compound, space group, system, method, remark, E_surf [J/m2]
RbLiZnO2, I-4m2, "(100) surface, 7.0 Å film", PBEsol+D3(BJ), doubtful: it includes the strain energy of another functional's geometry, 1.01